Calculated properties

Crystal	Case	Theory	Remark	Cl–H bond distance in the adsorbate [Å]
HCl adsorbed on Si-terminated NbSi2(10-12)	-	rev-vdW-DF2	-	1.31
HCl* on N-precovered Mo(110), 8.0 N nm⁻²	periodic surface cell of 1.12 square nanometres	rev-vdW-DF2	an adsorbed state may be short-lived	1.32
HCl(ads) on PtSi(011) (b < a < c setting) with outermost Si layer	-	rev-vdW-DF2	-	1.31
HCl* on γ-TiAl(110) with Al termination	-	rev-vdW-DF2	-	1.32